Simulation summary

compound & space group & theory & average unscreened plasma frequency [eV] \\
\hline
Fe3NiN & Pm-3m & r2SCAN, from the Fermi surface & 3.66 \\